Calculated properties

According to Stillinger-Weber (force field), Cd3Zn3S2Te4 [Cm] (+1.5% (001) biaxial strain) (remark: without LO-TO splitting) has a top zone-centre optical mode of 393 1/cm.

According to DFT-r2SCAN, Ca2Y2AgAuTe6 [Amm2] has an effective mass of electrons of 0.63 m_0.